Computed values

Within HSE06, the aluminum-nitrogen pair (Al_Zr–N_O) in ZrHfO₄ (space group No. 7) (alloy with ordered site occupancies, energetically preferred defect structure taken separately for each charge) (remark: the supercell may bias an open shell's anisotropy; not checked against measurements) is found to have a minimum principal component of the elastic dipole tensor, charge state +3, Fermi level at the valence band maximum (positive for expansion) of -1.5 eV, an intermediate principal value of the force dipole tensor (elastic dipole, positive for dilation of the crystal) in the +3 charge state, EF at the valence band top of 2.0 eV and a maximum eigenvalue of the elastic dipole tensor Pij for q = +3 and EF = E_VBM (positive = expansive) of 7.6 eV.
a shorted thin-film capacitor of wurtzite-structured Zn₀.₆₇Mg₀.₃₃O(0001) with N-terminated TaN(111) as top and bottom electrodes (ferroelectric: 8 cation layers, single domain, ordering: zigzag minority-cation chains, electrodes: rock-salt TaN strained to the ferroelectric, interfaces: abrupt) was studied in RPBE on r2SCAN+rVV10 geometries (remark: the same calculation in r2SCAN+rVV10 missed its lab check; an electrode reconstructed; sensitive to the k-mesh; carriers spilled into the film in r2SCAN+rVV10, so barriers and fields reflect a pinned band edge, not the interface; includes any change in the interface's bonding), where its n-type SBH difference between polarization states (away from minus toward the electrode) equals -0.53 eV.
The band of the C-H stretch of CH3 bonded to O (one mode per cell) at the reacting site after the step O-H* + Hf(OMe)4 → O-Hf(OMe)3* + MeOH on hydroxylated α-Al₂O₃(0001) (15.3 bridging OH/nm²) (cell area 1.4 nm²) was studied in rev-vdW-DF2 (remark: such values missed their lab check in r2SCAN+rVV10; the product may have lower forms), where its harmonic vibrational frequency equals 2894 cm^-1.
The reaction Zn(C2H5)2(g) → ZnC2H5* + C2H5* (dissociative adsorption; ZnC2H5 goes to the P atom and C2H5 to the In atom) at the two atoms of one dimer (bare In and bare P) on clean InP(001) with the (2×4) mixed-dimer reconstruction (2.77 nm² surface cell) was studied in r2SCAN+rVV10, where its ZPE correction to the adsorption energy of the unreacted adsorbed state equals -0.02 eV and its zero-point vibrational energy (ZPVE) correction to the reaction energy of the product relative to the separated reactants equals 0.01 eV.
Within PW6B95-D3(BJ)//ωB97X-D3(BJ), the product complex of the gas-phase ligand exchange TaCl5 + Al(N(CH3)2)3 → Ta(N(CH3)2)Cl4 + Al(N(CH3)2)2Cl (spin multiplicity 1) (remark: not checked against measurements) is found to have a relative enthalpy ΔH at 298 K (isolated reactants taken as zero) of -224.4 kJ/mol.
An O atom (bonded to 1 Ga and 3 Zn; 2.79 Å from the defect) at interstitial H (charge -1; as H on metal; nearest metals In at 1.8 Å, Zn at 2.0 Å, Ga at 2.9 Å, Ga at 3.0 Å and Ga at 3.2 Å) in glassy InGaZnO₄ was studied in HSE06 on r2SCAN geometries (remark: such values missed their lab check; a learned potential made the glass; usually not the lowest form at this charge; includes a lasting rearrangement of the glass), where its C_Q(¹⁷O) equals -3.09 MHz.
N_O in amorphous In-Ga-Zn-O (In:Ga:Zn = 5:1:6) (at an O site with original Zn–O bonds of 2.02 and 2.03 Å and In–O bonds of 2.17 and 2.19 Å, EF at the CBM, referenced to ½N₂ and ½O₂) was studied in HISS (remark: a learned potential made the glass; not checked against measurements, and a related check on crystals missed; one site in one model), where its E_form, charge state +1 equals 5.73 eV and its E_form, charge state -1 equals 4.20 eV.
Within RPA@PBEsol//r2SCAN+rVV10, SiMe3(NMe2) adsorbed on amorphous Si3N4 with 4.3 NH2 and 4.3 NH per nm² (adsorbed without dissociation, 0.86/nm²) (remark: not checked against measurements; one small patch, and a learned potential made the glass; the surface is metastable, as it has a lower form) is found to have an adsorption energy, negative when adsorption is favourable of -0.48 eV.
A suspended (101̄0)-oriented film, 0.51 nm in thickness, of TaN (space group No. 187) ([12̄10] transport at 300 K, 4 atomic planes, top and bottom surfaces differ, upper one terminated by Ta) was studied in RPBE on rescaled r2SCAN geometries (remark: not checked against measurements; a lower magnetic state may have been missed), where its Sharvin conductance per unit width with EF shifted by -0.2 eV equals 6.41 G₀/nm, its Sharvin conductance per unit width with EF shifted by -0.1 eV equals 6.11 G₀/nm, its Sharvin conductance per unit width with EF shifted by +0.1 eV equals 5.18 G₀/nm and its Sharvin conductance per unit width with EF shifted by +0.2 eV equals 5.54 G₀/nm.
the reaction CH4* → CH3* + H* on Rh(111) precovered with 4.0 CHC per nm² (1.01 nm² cell) was studied in r2SCAN+rVV10//rev-vdW-DF2 (remark: not checked against measurements; the surface itself rearranges; the layer rearranges into a lower form than its reference; the slab's lower magnetic state isn't used), where its ΔE of reaction with adsorbates at infinite separation equals 0.08 eV.
Sc-doped wurtzite GaN with Sc on 50% of cation sites ((0001)-oriented film at -3% biaxial strain, single Ga₂₄Sc₂₄N₄₈ special quasirandom structure, monodomain) was studied in PBEsol (remark: not checked against measurements), where its elastic constant C11 equals 268 GPa, its elastic constant C12 equals 154 GPa, its elastic constant C13 equals 133 GPa, its elastic constant C33 equals 223 GPa and its elastic constant C44 equals 57 GPa.
Within rev-vdW-DF2, the dissociation of adsorbed AlF₂ into adsorbed AlF and F on W(110) (remark: this method puts whole depositions too far uphill) is found to have a ΔE of reaction with adsorbates at infinite separation of 0.24 eV.